DFT results

HSEsol predicts that the (010) ordered In₀.₆Ga₀.₄P surface [#44] (10.1 Å film) has an ionization energy of 5.46 eV.

HISS+SOC gives the (100) Al1 Bi1 O4 surface [#65] (6.5 Å film) an ionization energy of 8.74 eV.

DFT-r2SCAN predicts that the (100) Au1 Cl6 Cs2 Cu1 surface [#139] (7.1 Å film) has an ionization energy of 6.16 eV.

DFT-HSE06 gives the (010) F3 In2 surface [#12] (8.6 Å film) an ionization energy of 5.47 eV.

DFT (LDA) gives a 2D sheet of ordered WS₁.₅Se₀.₅ [#7] (1 layer) (remark: doubtful) an ionization energy of 5.40 eV.

TASK gives a 2D sheet of I2 O1 Th1 [#160] (2 layers) an ionization energy of 6.17 eV.

HISS predicts that the (101̄0) cesium hexachlorostannate surface [#164] (18.7 Å film) has an ionization energy of 7.82 eV.

DFT-PBEsol gives the (001) surface of RbNaZnS2 [C2/c] (10.6 Å film) an ionization energy of 4.47 eV.

DFT-PBEsol gives the (110) NaCl-type neodymium nitride surface (3.5 Å film) an ionization energy of 1.65 eV.

DFT-r2SCAN gives the (100) Cs2 Se4 Tl1 V1 surface [#121] (4.2 Å film) an ionization energy of 5.25 eV.

HSEsol+SOC gives the (010) Ag1 Bi2 F1 O3 surface [#11] (3.5 Å film) an ionization energy of 6.06 eV.

HISS+SOC predicts that the (110) O1 S1 Y1 surface [#64] (10.2 Å film) has an ionization energy of 5.04 eV.

SCAN predicts that a 2D sheet of H1 Hf1 I1 Te1 [#160] (2 layers) (remark: doubtful) has an ionization energy of 3.36 eV.

DFT-HSE06 predicts that the (001) Li1 O6 Si2 Ti1 surface [#15] (7.4 Å film) has an ionization energy of 5.80 eV.

DFT-HSE06 predicts that the (001) O2 Sn1 Zn1 surface [#2] (13.3 Å film) has an ionization energy of 5.76 eV.

rVV10 gives a sheet of VPtSe4 [C2/m] (2 layers) an ionization energy of 5.13 eV.

r²SCAN+SOC predicts that a neutral vacancy on the sulfur sublattice (site 2 of 4) in a sheet of Pt1 S4 Se2 Sn2 (27-atom cell) (remark: doubtful) has an ionization energy of 5.54 eV.

TASK gives the (101̄0) Li1 Rh1 S2 surface [#164] (12.4 Å film) an ionization energy of 5.45 eV.

DFT-r2SCAN gives a (100) film of MgZn3O4 (about 11 Å thick, with Cd for the outermost Zn) an ionization energy of 3.47 eV.

DFT-HSE06 gives the (101̄0) B8 barium oxide surface (9.7 Å film) an ionization energy of 2.38 eV. When BaO (Fm-3m) is measured, the ionisation energy is 5 eV (photoemission threshold).

rVV10 gives a 2D sheet of S1 Se1 Sn1 Zn1 [#156] (2 layers) (remark: doubtful) an ionization energy of 5.25 eV.

rVV10 gives a 2D sheet of Br2 Nb1 S2 [#12] (2 layers) an ionization energy of 5.67 eV.

HSE12 predicts that the (010) Ca2 Cr1 Nb1 O6 surface [#14] (5.5 Å film) (remark: not the ground state) has an ionization energy of 5.85 eV.

DFT-r2SCAN gives a 2D sheet of S3 Se1 Sn1 Ti1 [#8] (1 layer) (remark: doubtful) an ionization energy of 6.43 eV.

AM05 gives the (010) Ag1 Ga1 Te3 Zn1 surface [#8] (8.7 Å film) an ionization energy of 4.98 eV.

DFT-PBEsol gives the (010) Ga2 In3 P3 Sb2 surface [#8] (6.3 Å film) an ionization energy of 5.02 eV.

DFT-PBEsol gives the (100) ordered CdS₀.₂Te₀.₈ surface [#119] (9.0 Å film) an ionization energy of 5.29 eV.

DFT-HSE06 gives the (010) Ag1 Hf1 In1 S3 surface [#63] (15.0 Å film) an ionization energy of 5.11 eV.

DFT-PBEsol gives the (112̄0) Cl6 Ge1 Sc1 Tl1 surface [#149] (6.7 Å film) an ionization energy of 6.92 eV.

DFT (LDA) gives the (100) Cd1 Mg2 Se5 Zn2 surface [#44] (8.2 Å film) an ionization energy of 6.13 eV.

HISS+SOC gives the (112̄0) Al1 As3 Ga3 P1 surface [#156] (4.0 Å film) an ionization energy of 6.30 eV.

WC predicts that a (001) film of ZrO2 (about 8 Å thick, with S for the outermost O) has an ionization energy of 6.59 eV.